{"formula": "CoPtSi2Ge2", "sg": "R-3m", "xc": "PBE", "density of states at the Fermi level [states/eV per atom]": 0.234}
{"formula": "La2GaAl2As", "sg": "Imm2", "case": "+2.4% biaxial strain in the (001) plane", "xc": "PBEsol", "cell parameter a [Å]": 4.432, "length of lattice vector b [Å]": 4.446, "lattice parameter c [Å]": 14.49, "theoretical density [g/cc]": 5.543, "mean distance to the closest neighbouring atom [Å]": 2.717, "minimum first-shell coordination distance d_min of As [Å]": 2.469}
{"formula": "Na3BaLuSe4", "sg": "P-43m, cubic", "case": "uniaxially strained by +0.5% along [001]", "xc": "PET-MAD-S 1.6 (machine-learned potential)", "strain-induced change in total energy [meV atom⁻¹]": 0.067, "uniaxial stress (tension positive) [GPa]": 0.122}
{"formula": "MoTaS2Se2", "sg": "P-6m2, hexagonal", "case": "+4.5% shear deformation between [11-20] and [1-100]", "xc": "PBE+D3(BJ)", "theoretical band-gap energy [eV]": 0.00}
{"formula": "LiAuCu", "sg": "Imma, orthorhombic", "xc": "PBE", "average volume per atom [Å³/atom]": 16.6}
{"formula": "ordered ZnS0.25Se0.25Te0.5", "sg": "R3m, rhombohedral", "xc": "PET-OMAD-S (machine-learned potential)", "average volume per atom [Å³/atom]": 24.3}
{"formula": "MgVO3", "sg": "Cmcm, orthorhombic", "xc": "MACE-MPA-0 (machine-learned potential)", "remark": "without LO-TO splitting", "ω_max(Γ) [1/cm]": 939}
{"formula": "AuAlBr4", "sg": "R-3m, rhombohedral", "xc": "LDA", "formation energy [eV atom⁻¹]": -0.72}
{"formula": "BaSr2Hf3O9", "sg": "Cmmm", "xc": "WC", "formation energy [eV atom⁻¹]": -3.65}
{"formula": "ZrGeSi2O8", "sg": "I-4", "xc": "rigid-ion Morse (force field)", "remark": "without LO-TO splitting", "ω_max(Γ) [1/cm]": 1003}
{"formula": "MnFe2Ga", "sg": "I4/mmm, tetragonal", "case": "(001)-plane biaxial strain: +2.25%", "xc": "PBEsol", "magnetization M [μB/atom]": 0.00}
{"formula": "Cu2InAlO4", "sg": "P-3m1", "xc": "r²SCAN", "C33 [GPa]": 465.6, "C44 [GPa]": 27.48}
{"formula": "W3S5Se", "sg": "Cm, monoclinic", "xc": "PET-OMat-S+D3(BJ) (machine-learned potential)", "average volume per atom [Å³/atom]": 18.1}
{"formula": "Al2SeS", "sg": "P3m1", "case": "+1.6% biaxial strain in the (0001) plane, other dimensions held", "xc": "PBE+D3(BJ)", "remark": "without LO-TO splitting", "ω_max(Γ) [1/cm]": 469}
{"formula": "GaVC2", "sg": "P3m1", "xc": "PBEsol", "formation energy [eV atom⁻¹]": 0.48}
{"formula": "Al4HfTiO10", "sg": "Amm2", "case": "+2.4% biaxial strain in the (001) plane", "xc": "r²SCAN", "direction-averaged hole mass mh (harmonic mean) [m_e]": 1.170}
{"formula": "ordered Sc0.5In0.5N", "sg": "R-3m, rhombohedral", "xc": "AM05", "theoretical band-gap energy [eV]": 1.84}
{"formula": "Ta3NbO10", "sg": "Pmm2", "case": "+2% biaxial strain in the (100) plane", "xc": "mBJ", "theoretical band-gap energy [eV]": 2.82}
{"formula": "Sr2TiRuO6", "sg": "I4/m, tetragonal", "case": "(001)-plane biaxial strain: +1.2%", "xc": "PBE", "εzz (z normal to the (001) plane) [%]": -0.814}
{"formula": "W2SnS6", "sg": "P3m1, trigonal", "case": "+4.5% shear deformation between [1-100] and [11-20]", "xc": "PBE+D3(BJ)", "N(E) within ~0.2 eV of EF [states/eV per atom]": 0.078, "strain-induced change in total energy [meV atom⁻¹]": 8.796, "σ_shear [GPa]": 3.304}
{"formula": "PtInTl", "sg": "F-43m, cubic", "xc": "r²SCAN", "N(E) within ~0.2 eV of EF [states/eV per atom]": 0.439, "⟨vF⟩ [10⁵ m/s]": 9.320}
{"formula": "tetragonal silicon disulfide", "sg": "I-42d, tetragonal", "xc": "r2SCAN+D3(BJ)", "remark": "doubtful: it includes the strain energy of another functional's geometry", "energy per atom referenced to the Ibam structure [meV atom⁻¹]": 0.270}
{"formula": "MoPb2", "sg": "P6_222, hexagonal", "xc": "PBEsol", "C44 [GPa]": 46.58, "Poisson's ratio νH in the Hill approximation": 0.307, "speed of sound (longitudinal, polycrystalline) [km s⁻¹]": 3.572, "polycrystalline transverse sound velocity [km s⁻¹]": 1.885, "θD from the mean sound velocity [K]": 225.5}
{"formula": "hcp Ru", "sg": "P63/mmc", "xc": "revTPSS", "N(E) within ~0.2 eV of EF [states/eV per atom]": 0.776, "⟨vF⟩ [10⁵ m/s]": 6.919}
{"formula": "MgCdScGa3O8", "sg": "R3m, rhombohedral", "xc": "MACE-MPA-0 (machine-learned potential)", "bulk modulus B [GPa]": 151}
{"formula": "CoVSe4", "sg": "Cmmm, orthorhombic", "case": "at 5 gigapascals", "xc": "LDA", "distance from Se to its farthest first-shell neighbor [Å]": 2.376, "volumetric change [%]": -4.018}
{"formula": "HgZnSeTe", "sg": "R3m", "case": "-1% uniaxial strain along [11-20]", "xc": "PET-OMAD-S+D3(BJ) (machine-learned potential)", "average volume per atom [Å³/atom]": 27.2}
{"formula": "ordered AlTe0.25Se0.5S0.25", "sg": "P3m1, trigonal", "xc": "PBE+D3", "average volume per atom [Å³/atom]": 26.1}
{"formula": "CrMoN2", "sg": "P-3m1", "case": "at 8 GPa", "xc": "PBE", "remark": "doubtful", "volumetric change [%]": -2.196}
{"formula": "rutile cobalt(II) fluoride", "xc": "SevenNet-l3i5 (machine-learned potential)", "bulk modulus B [GPa]": 94, "expt.": "bulk modulus 102 GPa"}
{"formula": "WMoS3Se", "sg": "P3m1", "case": "-1.6% biaxial strain in the (0001) plane", "xc": "PET-OMat-S+D3(BJ) (machine-learned potential)", "strain-induced change in total energy [meV atom⁻¹]": 7.617, "⟨σ∥⟩ (tension positive) [GPa]": -4.342}
{"formula": "ordered Ga0.5Al0.5As0.5Sb0.5", "sg": "Pmm2, orthorhombic", "xc": "LDA", "remark": "doubtful: the gap is so narrow that the bands may be crossed or inverted", "theoretical lowest direct bandgap [eV]": 0.195}